Relaxed structures from a DFT study of interstitial H near the interface of Al2O3 on In-terminated InP(001)

They can include metastable forms and reference structures, such as a clean host or a free molecule. Learned potentials proposed many of the starting structures, and made any amorphous part.

A periodic cell (Al58H2In56O98P48), relaxed in r2SCAN:
262
Lattice="11.8136 0 0 0 11.8136 0 0.3338 0.4991 31.6408" pbc="T T T"
O 7.96 10.844 0.037
In 0.584 0.132 0.062
In 8.942 3.065 0.065
In 2.787 3.32 0.217
In 11.561 6.251 0.156
In 6.098 11.775 0.354
In 3.026 9.001 0.848
In 8.943 9.209 0.899
P 4.55 4.752 1.542
P 7.413 1.74 1.635
P 10.272 4.622 1.657
P 1.582 1.711 1.811
P 1.411 7.402 1.799
P 7.353 7.471 1.794
P 10.68 10.767 1.828
P 4.584 10.569 1.971
In 5.92 3.244 3.106
In 8.985 0.293 3.158
In 11.817 3.182 3.15
In 3.088 6.059 3.205
In 3.017 0.28 3.334
In 8.883 6.078 3.253
In 0.09 9.096 3.272
In 6.008 8.965 3.365
P 4.564 1.744 4.71
P 10.38 1.753 4.728
P 1.555 4.599 4.659
P 7.401 4.611 4.72
P 10.411 7.567 4.698
P 7.529 10.563 4.668
P 4.44 7.566 4.781
P 1.583 10.54 4.771
In 6.024 0.209 6.158
In 11.863 0.228 6.169
In 3.02 3.157 6.182
In 8.898 3.181 6.216
In 0.102 6.102 6.155
In 5.964 6.097 6.215
In 8.956 9.069 6.176
In 3.021 9.079 6.267
P 1.542 1.685 7.668
P 7.453 1.679 7.698
P 4.48 4.627 7.689
P 10.415 4.654 7.664
P 1.531 7.579 7.695
P 7.454 7.606 7.661
P 10.41 10.549 7.671
P 4.532 10.572 7.679
In 3.024 0.216 9.149
In 11.874 3.161 9.146
In 8.943 6.137 9.137
In 8.935 0.199 9.162
In 5.966 3.161 9.162
In 3.015 6.106 9.162
In 5.982 9.074 9.156
In 11.862 9.062 9.158
P 4.486 1.695 10.648
P 10.414 1.676 10.644
P 1.514 4.657 10.641
P 7.464 4.658 10.616
P 4.509 7.572 10.632
P 7.454 10.541 10.649
P 1.526 10.551 10.623
P 10.399 7.59 10.665
In 5.995 0.238 12.113
In 2.989 3.179 12.097
In 8.941 3.186 12.09
In 6.008 6.122 12.127
In 2.986 9.038 12.06
In 8.905 9.053 12.135
In 11.867 11.998 12.144
In 11.866 6.11 12.161
P 4.481 10.511 13.49
P 1.507 1.727 13.589
P 7.474 1.742 13.583
P 4.505 4.629 13.57
P 10.399 4.611 13.648
P 1.519 7.626 13.628
P 10.348 10.534 13.628
P 7.476 7.569 13.666
In 3.025 12.004 14.923
In 3.053 6.129 15.015
In 5.986 9.156 15.026
In 8.929 0.281 15.1
In 5.949 3.154 15.081
In 11.764 9.017 15.13
In 11.812 3.1 15.169
In 8.929 6.043 15.17
P 1.401 10.717 16.409
P 4.642 1.426 16.457
P 1.644 4.593 16.482
P 4.557 7.603 16.5
P 7.311 10.745 16.514
P 10.415 1.595 16.732
P 7.409 4.561 16.661
P 10.475 7.413 16.735
In 2.874 9.076 17.584
In 8.851 9.11 17.633
In 3.057 2.864 17.689
In 6.299 6.44 17.971
In 8.812 2.957 18.192
In 0.515 6.022 18.229
In 0.383 0.364 18.297
O 1.391 7.856 18.414
In 5.984 0.327 18.489
O 7.258 8.129 18.613
O 1.444 2.09 18.809
O 7.686 1.42 19.211
O 4.421 3.308 19.195
H 9.52 4.048 19.334
O 2.474 10.098 19.383
O 8.541 10.258 19.445
O 4.205 0.675 19.786
O 3.367 6.024 19.764
O 5.505 10.24 19.776
O 0.592 4.726 19.898
Al 1.071 8.716 19.906
Al 7.036 9.325 19.916
Al 4.568 4.832 20.015
O 6.045 5.833 19.979
O 11.214 9.387 20.015
Al 1.021 3.027 20.238
O 11.471 11.849 20.2
Al 3.822 10.816 20.31
Al 10.009 10.75 20.387
Al 4.246 2.231 20.78
O 11.821 7.198 20.763
Al 7.899 1.409 21.013
O 11.305 2.584 20.994
O 2.513 3.022 21.215
O 2.288 8.329 21.178
O 6.164 2.117 21.26
Al 3.121 6.826 21.272
O 9.456 0.509 21.399
Al 0.378 5.643 21.404
O 7.112 8.284 21.379
Al 6.168 6.754 21.549
O 4.711 4.02 21.61
Al 10.835 8.466 21.6
O 8.422 3.073 21.761
O 9.477 9.761 21.81
Al 11.263 0.941 21.869
O 3.139 10.653 22.009
Al 6.605 3.672 22.112
O 2.036 5.683 22.147
O 7.199 11.868 22.115
Al 10.174 3.392 22.158
O 4.575 6.981 22.245
O 4.139 1.192 22.372
O 10.845 5.024 22.395
O 1.16 0.943 22.549
O 6.933 5.413 22.455
Al 2.993 4.176 22.585
O 9.724 7.452 22.615
Al 8.324 8.616 22.742
O 0.285 9.178 22.687
Al 2.136 9.27 22.663
Al 5.818 0.963 22.757
Al 8.836 11.407 23.029
Al 2.734 12.088 23.029
O 10.914 2.319 23.393
O 10.707 11.591 23.417
O 6.255 2.925 23.736
O 1.608 3.732 23.782
Al 10.182 6.191 23.777
O 4.095 4.885 23.878
O 2.887 8.226 23.919
Al 1.023 2.058 23.972
O 7.388 7.609 23.966
O 8.318 9.93 23.983
Al 11.707 10.31 24.01
O 8.666 1.131 24.082
Al 7.413 5.887 24.078
O 1.72 10.483 24.2
O 8.945 4.992 24.333
Al 3.805 6.69 24.38
O 6.051 0.495 24.519
O 11.767 6.383 24.527
O 2.727 1.213 24.556
Al 7.22 1.806 24.762
Al 1.157 5.115 24.859
Al 10.263 1.445 24.953
Al 5.122 4.012 24.992
Al 2.307 9.198 25.299
O 12.045 1.338 25.364
O 6.6 5.014 25.354
O 2.486 6.054 25.443
O 9.539 7.348 25.389
Al 7.828 8.792 25.371
O 10.975 9.538 25.397
O 5.024 7.218 25.575
O 6.195 9.637 25.648
Al 11.38 7.744 25.8
O 10.311 3.192 25.92
Al 8.768 4.03 25.875
O 4.741 2.662 26.044
Al 6.078 11.324 26.008
Al 3.631 1.282 26.062
O 7.798 2.584 26.166
O 1.198 8.337 26.341
O 1.038 4.276 26.434
O 9.671 12.206 26.403
O 3.454 9.353 26.546
O 4.42 4.997 26.596
Al 5.929 6.032 26.739
Al 5.082 8.666 26.691
O 4.588 11.809 26.788
O 7.27 7.316 26.86
O 8.633 9.512 26.86
Al 10.222 10.442 26.854
Al 0.729 0.945 26.974
Al 2.639 5.121 27.105
Al 9.198 6.727 27.087
Al 11.443 3.56 27.236
O 11.036 6.644 27.172
O 12.033 11.152 27.234
O 2.366 1.436 27.309
O 8.811 5.017 27.317
O 6.95 12.139 27.346
Al 8.453 1.298 27.534
Al 4.848 3.647 27.749
Al 2.47 8.17 27.712
O 11.534 1.969 28.028
O 6.286 4.711 28.113
O 1.914 6.452 28.102
O 4.19 7.628 28.106
O 6.035 9.296 28.224
O 3.117 3.815 28.317
Al 7.738 8.651 28.266
Al 12.05 6.166 28.497
O 10.772 9.449 28.45
Al 5.382 12.262 28.489
O 4.936 2.153 28.649
O 8.581 2.703 28.663
O 8.964 7.358 28.706
Al 7.899 4.307 28.755
O 11.679 4.447 28.789
Al 0.359 10.39 28.797
Al 3.08 1.996 28.929
O 1.915 9.531 28.894
O 9.23 12.138 28.985
O 3.701 12.001 29.307
Al 10.668 1.241 29.419
Al 5.135 8.317 29.423
Al 10.067 8.34 29.684
O 8.422 9.498 29.704
O 11.552 7.13 29.81
Al 3.044 10.521 29.881
Al 8.097 11.174 29.931
O 11.789 11.736 29.922
O 6.435 11.859 29.921
O 6.309 7.27 30.032
O 1.743 2.201 30.122
Al 0.562 3.531 30.172
O 8.037 4.785 30.512
O 4.171 9.299 30.506
O 10.899 2.524 30.693
H 4.291 3.005 30.85
O 1.289 4.757 31.209
O 10.379 8.413 31.435
O 2.207 10.857 31.39
In 6.808 6.227 31.624

A periodic cell (Al116H5In112O196P96, charge +1), relaxed in HSE06:
525
Lattice="11.8136 11.8136 0 -11.8136 11.8136 0 0.3338 0.4991 31.6408" pbc="T T T"
In -5.382 5.731 0.015
O 7.857 10.745 0.004
O -3.928 10.855 0.065
In -11.337 11.952 0.086
In 0.445 12.016 0.065
In -5.377 17.453 0.062
In -2.85 3.059 0.175
In 2.72 3.324 0.233
In -0.325 6.305 0.173
In -2.849 14.95 0.2
In 2.727 15.164 0.238
In -0.281 18.113 0.173
In 6.065 11.751 0.374
In -5.72 11.873 0.413
In 2.963 9.134 0.886
In 8.885 9.19 0.921
In -2.889 9.254 0.887
In -8.886 9.133 0.988
P 4.514 4.696 1.601
P 4.518 16.572 1.563
P -1.533 4.651 1.704
P 7.385 13.534 1.661
P -4.392 13.601 1.722
P -1.532 16.516 1.731
P 1.53 1.714 1.821
P 1.403 7.447 1.779
P -4.482 7.5 1.766
P 7.317 7.45 1.835
P 1.521 13.555 1.816
P 1.367 19.26 1.848
P -1.181 10.786 1.875
P 10.603 10.753 1.854
P 4.557 10.618 2.039
P -7.248 10.66 2.028
In 5.896 15.059 3.124
In 0.003 3.202 3.194
In 3.064 6.088 3.205
In -2.844 12.126 3.226
In 8.947 12.111 3.207
In -0.001 15.032 3.198
In -5.912 15.064 3.193
In 3.066 17.906 3.221
In -2.967 6.1 3.26
In 0.064 9.109 3.288
In -2.955 17.93 3.323
In 0.036 20.934 3.326
In -5.833 9.001 3.357
In 5.977 8.973 3.388
In 2.965 12.148 3.355
In -8.832 12.153 3.381
P -1.456 1.771 4.741
P -4.438 4.63 4.721
P 1.541 4.638 4.678
P -1.437 7.588 4.702
P -4.315 10.574 4.693
P 7.489 10.572 4.699
P 4.527 13.588 4.731
P 1.546 16.453 4.688
P -7.384 7.598 4.779
P 4.412 7.58 4.794
P -10.261 10.571 4.788
P 1.554 10.564 4.777
P -7.284 13.582 4.772
P -1.442 13.599 4.759
P -4.426 16.448 4.768
P -1.435 19.414 4.756
In 0.026 0.256 6.192
In -2.937 3.204 6.223
In 2.996 3.204 6.218
In -5.869 6.122 6.218
In 0.071 6.129 6.167
In 5.941 6.126 6.238
In -2.878 9.09 6.193
In 8.922 9.101 6.219
In -5.815 12.033 6.188
In 5.987 12.046 6.173
In 0.037 12.067 6.188
In -2.924 15.016 6.25
In 3.003 15.008 6.209
In 0.087 17.944 6.187
In -8.811 9.104 6.269
In 2.998 9.106 6.268
P 1.522 1.713 7.68
P -1.421 4.675 7.669
P 4.466 4.659 7.711
P -4.378 7.623 7.666
P 1.51 7.607 7.695
P 7.428 7.628 7.684
P -7.304 10.583 7.694
P -1.42 10.573 7.675
P 4.505 10.59 7.688
P 10.39 10.58 7.689
P -4.374 13.507 7.709
P 1.529 13.525 7.679
P 7.429 13.516 7.699
P -1.41 16.491 7.684
P 4.469 16.474 7.702
P 1.523 19.422 7.707
In -2.892 6.155 9.142
In -2.886 17.973 9.147
In 0.043 3.188 9.152
In 2.999 6.143 9.165
In -5.845 9.089 9.164
In 0.038 9.094 9.157
In 5.959 9.1 9.167
In -2.887 12.035 9.17
In 8.912 12.042 9.169
In -8.807 12.053 9.151
In 3.006 12.053 9.156
In -5.854 14.999 9.163
In 0.053 15 9.159
In 5.951 14.999 9.166
In 3.004 17.948 9.175
In 0.036 20.904 9.163
P -1.415 1.701 10.642
P -4.37 4.681 10.622
P 1.508 4.681 10.633
P -7.314 7.596 10.642
P -1.42 7.611 10.648
P 4.495 7.596 10.639
P -4.364 10.557 10.645
P 1.509 10.58 10.627
P 7.437 10.564 10.649
P -7.333 13.529 10.635
P -1.407 13.512 10.646
P 4.47 13.531 10.645
P -4.36 16.49 10.618
P 1.507 16.493 10.648
P 1.515 22.388 10.624
P -1.426 19.429 10.658
In -2.887 3.207 12.081
In 2.995 3.207 12.076
In 0.052 6.141 12.14
In 6.002 6.144 12.124
In -2.9 9.073 12.119
In 2.971 9.064 12.054
In 8.893 9.072 12.125
In 11.856 12.024 12.133
In -5.824 12.073 12.092
In 5.974 12.069 12.103
In -2.876 15.024 12.086
In 2.978 15.009 12.101
In 5.987 17.953 12.136
In 2.976 20.876 12.06
In 0.05 12.037 12.152
In 0.043 17.956 12.152
P -7.335 10.542 13.474
P 4.46 10.533 13.482
P 1.518 1.751 13.559
P -1.413 4.639 13.613
P 4.509 4.641 13.562
P -4.32 7.582 13.641
P 1.523 7.636 13.617
P -1.457 10.547 13.618
P 10.343 10.551 13.608
P -4.342 13.567 13.563
P 1.499 13.573 13.609
P 7.455 13.575 13.561
P -1.422 16.458 13.632
P 4.477 16.464 13.577
P 1.514 19.461 13.622
P 7.474 7.585 13.659
In -8.778 12.044 14.905
In 3.021 12.025 14.929
In 3.055 6.137 15.002
In -5.816 9.172 14.969
In 5.955 9.155 14.997
In 2.994 17.929 15.031
In 0.021 3.146 15.108
In -2.864 6.061 15.145
In -0.026 9.041 15.112
In -2.888 12.103 15.066
In 8.897 12.092 15.053
In -5.846 14.988 15.062
In 5.93 14.979 15.057
In -0.052 20.855 15.11
In 0.015 15.001 15.17
In -2.867 17.889 15.169
P 1.42 10.711 16.427
P -7.14 13.258 16.445
P 4.632 13.274 16.446
P 4.589 19.412 16.426
P 1.393 22.577 16.375
P 1.651 4.603 16.477
P 4.565 7.59 16.495
P -4.507 10.752 16.483
P 7.261 10.766 16.471
P 10.397 13.462 16.623
P -4.389 16.389 16.65
P 7.413 16.394 16.614
P 1.547 16.519 16.58
P -1.312 7.427 16.71
P -1.407 13.449 16.666
P -1.326 19.267 16.73
In 2.931 20.927 17.43
In 8.798 9.108 17.532
In -2.973 9.099 17.567
In 2.894 9.061 17.587
In 3.017 14.742 17.619
In -8.719 14.703 17.67
In -5.503 6.451 17.924
In 6.297 6.419 17.987
In 8.811 14.788 18.12
In 0.311 0.481 18.174
In 0.526 6.036 18.224
In 0.335 12.233 18.207
In -2.988 14.776 18.158
O 1.455 19.767 18.355
O 1.452 7.829 18.464
In -5.779 12.145 18.457
In 6.007 12.141 18.463
In 0.458 17.975 18.457
O -4.531 8.116 18.593
O 7.266 8.104 18.581
O 1.493 2.086 18.779
O 1.468 13.878 18.764
O 7.766 13.191 19.104
O 4.41 15.115 19.113
H -2.212 4.037 19.233
O -4.092 13.222 19.189
O -7.4 15.137 19.215
O -9.166 10.138 19.292
H -2.287 15.827 19.337
O 2.604 10.003 19.433
O -3.187 10.205 19.399
O 8.612 10.198 19.369
O 3.341 17.787 19.639
Al 1.271 20.805 19.742
O 5.594 10.228 19.809
O -6.207 10.262 19.791
O 4.259 12.443 19.751
O -7.521 12.502 19.786
O 0.644 4.688 19.877
O 3.405 6.036 19.856
Al -4.705 9.302 19.906
Al 7.102 9.285 19.898
O 0.646 16.453 19.932
Al 4.566 16.625 19.948
O 6.034 17.643 19.921
Al 1.201 8.716 19.956
O -5.749 17.621 20.011
O -0.429 21.166 20.02
Al 4.582 4.822 20.069
O -0.454 9.378 20.09
O -0.323 11.84 20.115
O 11.512 11.8 20.079
Al 1.081 2.993 20.221
Al 1.074 14.77 20.222
Al 10.077 10.662 20.325
Al -7.881 10.839 20.3
Al 3.918 10.784 20.348
Al -1.725 10.687 20.351
Al 4.339 14.037 20.686
O -0.116 18.784 20.651
O 0.062 7.155 20.791
Al -7.512 14.038 20.79
Al 7.952 13.225 20.913
O -0.424 2.492 20.979
Al -3.866 13.187 20.984
O -0.455 14.338 20.997
O 6.231 13.982 21.053
Al 3.043 18.601 21.109
O 2.239 20.128 21.075
O 2.545 2.989 21.24
O -5.599 13.907 21.246
O 2.566 14.761 21.186
O 2.339 8.322 21.296
O 9.505 12.264 21.315
Al 0.438 5.596 21.374
Al 3.155 6.814 21.365
O -4.688 8.246 21.375
O 7.141 8.224 21.359
O -2.307 12.28 21.364
Al 0.374 17.335 21.441
Al -5.649 6.714 21.492
O 4.741 15.826 21.529
Al -0.892 20.16 21.518
Al 6.19 6.715 21.584
Al -0.886 8.442 21.631
O 8.514 14.883 21.626
O -7.059 15.785 21.644
O -2.296 9.69 21.748
O -2.277 21.414 21.666
Al 11.327 12.629 21.782
Al -0.481 12.682 21.828
O -3.341 14.846 21.755
O -8.665 10.634 21.962
Al 6.665 15.498 22.032
Al -1.583 3.283 22.091
O 3.198 10.658 22.079
O -4.551 11.866 22.118
O 7.271 11.947 22.086
Al -5.125 15.447 22.078
O 2.082 17.463 22.131
O 4.506 18.733 22.097
O 2.054 5.649 22.193
Al -1.585 15.128 22.159
O -0.929 4.933 22.327
O 4.256 13.043 22.295
O 4.61 6.917 22.352
O -7.618 12.961 22.387
O -10.625 12.718 22.543
O 1.225 12.711 22.524
O -0.944 16.748 22.479
O -4.859 17.181 22.5
O 6.906 17.256 22.488
Al 2.96 4.124 22.621
O -2.02 7.428 22.639
Al 3.054 15.882 22.55
O -2.028 19.191 22.613
Al 2.133 21.052 22.591
Al -3.432 8.584 22.712
Al 8.412 8.557 22.662
Al 5.935 12.917 22.724
O 0.32 20.861 22.687
O 0.331 9.127 22.772
Al 2.181 9.279 22.782
Al -5.936 12.75 22.759
Al -2.879 11.409 22.967
Al 8.899 11.444 22.971
Al -9.05 12.069 23.029
Al 2.863 12.193 22.951
O 10.798 11.458 23.212
O -1.021 11.523 23.333
O -0.894 2.314 23.419
O -0.841 14.068 23.389
O 6.498 14.516 23.479
Al -1.62 6.018 23.603
O -5.482 14.61 23.709
O 1.607 15.508 23.735
O 1.557 3.713 23.799
O 4.133 16.575 23.806
Al -1.598 17.981 23.83
O 2.879 19.936 23.765
O 4.091 4.785 23.914
O 7.427 7.61 23.949
O 8.379 9.92 23.862
O -3.369 9.966 23.919
Al 1.046 13.827 23.946
Al 3.78 18.378 23.9
Al 0.961 2.03 23.951
O -4.29 7.68 24.025
O 2.909 8.154 24.022
Al -0.065 22.042 23.967
Al -0.075 10.274 24.072
O -3.054 12.911 24.058
O 8.773 12.884 24.102
Al -4.405 17.7 24.126
Al -4.584 5.967 24.19
O 1.791 22.184 24.186
O -2.915 5.16 24.408
Al 3.815 6.595 24.403
O 1.724 10.365 24.358
O -2.89 16.801 24.401
O -5.721 12.241 24.537
O 6.094 12.316 24.508
O 2.786 13.097 24.494
O 0.024 18.173 24.543
O -0.184 6.352 24.595
O -9.102 13.019 24.554
Al 7.299 13.589 24.697
Al -4.498 13.483 24.781
Al -6.579 15.626 24.773
Al 1.221 16.886 24.825
Al 1.078 5.084 24.898
O 5.23 18.605 24.885
Al -1.492 13.259 24.957
Al 10.208 13.408 25.07
Al 2.419 20.826 25.22
Al -3.718 8.934 25.327
Al 7.875 8.858 25.25
O 0.272 13.073 25.344
O -5.333 16.774 25.317
O 0.171 1.394 25.396
Al 2.264 9.051 25.418
O -0.903 9.551 25.448
Al 4.959 16.545 25.387
O 6.73 16.586 25.392
O 2.645 17.738 25.365
O -2.198 19.119 25.352
O -0.821 21.345 25.385
O 2.493 5.924 25.468
O 5.044 7.144 25.595
O -5.516 9.555 25.574
O 6.198 9.697 25.597
O -2.475 7.573 25.773
Al -0.377 19.561 25.793
Al -3.38 4.107 25.895
Al -0.578 7.734 25.884
O -1.431 14.98 25.876
Al -2.972 15.784 25.884
O -1.704 3.269 25.971
Al -5.798 11.226 26.034
Al 6.03 11.401 25.988
Al 3.627 13.347 26.028
Al -6.448 8.14 26.051
Al -8.227 13.137 26.084
O -7.232 14.666 26.06
O 4.52 14.919 26.125
O 7.739 14.276 26.195
O -3.978 14.361 26.153
O 1.269 20.171 26.338
O -8.089 8.786 26.352
O -2.133 12.223 26.389
O 1.039 16.127 26.427
O 0.925 4.254 26.46
O 1.075 8.296 26.451
Al 5.123 8.653 26.502
O 9.636 12.207 26.455
O 3.423 9.061 26.725
O -7.301 11.778 26.731
O 4.542 11.972 26.707
O 8.613 9.472 26.781
Al 10.214 10.445 26.833
Al -5.817 17.736 26.778
O -4.475 18.988 26.803
O -3.292 9.716 26.924
Al -1.606 10.49 26.923
Al 0.667 0.943 26.988
Al 0.706 12.776 26.994
Al -2.579 18.503 27.048
Al 2.591 16.96 27.134
O 4.472 17.238 27.061
Al -0.497 3.546 27.241
Al 2.545 5.077 27.16
O -0.836 6.492 27.196
Al -0.359 15.407 27.237
O -0.752 18.513 27.186
O 0.182 22.955 27.219
O 4.358 5.382 27.252
Al -2.591 6.624 27.251
O -5.285 7.485 27.265
O 0.165 11.188 27.317
O -4.932 12.16 27.304
O -9.503 13.19 27.315
O 2.327 13.345 27.264
O -2.884 16.765 27.329
O -3.242 5.02 27.437
O 6.886 12.044 27.425
Al -3.376 13.032 27.502
Al 8.376 13.087 27.564
Al 2.579 19.956 27.737
Al -7.031 15.51 27.822
Al 2.237 8.175 27.911
Al 4.767 15.557 27.886
O -0.368 1.949 28.031
O -0.29 13.824 28.028
O -5.382 16.311 28.041
O 1.771 6.396 28.118
O 5.889 8.923 28.117
O 1.898 18.301 28.073
Al 7.71 8.567 28.15
O 2.986 3.719 28.299
Al -4.193 8.85 28.28
Al 5.516 18.201 28.316
O 3.027 15.68 28.365
O -1.084 21.278 28.448
O -1.081 9.443 28.475
Al -6.456 12.217 28.52
Al 5.305 12.319 28.488
Al 0.235 18.024 28.516
Al 0.133 6.063 28.564
O -5.722 9.745 28.646
O -6.963 13.933 28.58
O 4.85 14 28.639
O -2.971 14.432 28.643
O 4.128 19.437 28.555
H 3.814 6.657 28.748
O -3.029 7.456 28.681
O 8.44 14.473 28.726
O 6.111 16.502 28.679
O -2.862 19.147 28.669
O -0.248 4.368 28.83
Al -3.791 16.014 28.762
O -0.131 16.305 28.782
O 1.967 21.387 28.839
Al 0.353 22.187 28.77
O 3.68 7.596 28.924
Al 0.226 10.494 28.915
O -2.659 12.056 28.937
Al -8.795 13.761 28.922
Al 2.992 13.843 28.909
Al 7.819 16.064 28.925
O 1.787 9.611 29.003
O 9.16 12.125 29.025
O 3.607 12.043 29.236
O -8.132 11.986 29.331
Al 10.617 13.007 29.433
Al -1.37 13.236 29.365
Al 5.104 8.381 29.622
Al -6.662 8.625 29.583
O 8.245 9.479 29.576
Al -1.852 8.373 29.702
Al -1.79 20.15 29.652
O -0.446 7.048 29.821
O -3.388 9.508 29.804
O -0.259 18.991 29.827
Al 2.976 10.612 29.921
Al 7.984 11.149 29.894
O 6.329 11.87 29.936
O -0.058 23.517 29.908
O -5.732 7.153 29.96
Al -8.825 10.554 29.959
Al -3.813 11.186 29.959
O -0.214 11.864 29.965
O -5.362 12.101 29.982
O 1.687 2.14 30.136
O 1.688 14.045 30.131
Al 0.514 3.47 30.187
O 6.147 7.191 30.178
Al 0.523 15.383 30.181
O -3.764 16.519 30.518
O -3.731 4.824 30.632
O 4.244 9.562 30.577
O -0.961 2.465 30.732
O -7.669 9.439 30.712
O -0.981 14.435 30.713
H -7.599 14.938 30.779
H 4.225 14.902 30.837
O 1.235 4.728 31.187
O 1.243 16.609 31.223
O -1.414 8.482 31.434
O -9.718 10.875 31.427
O 2.133 10.965 31.413
O -1.544 20.23 31.399
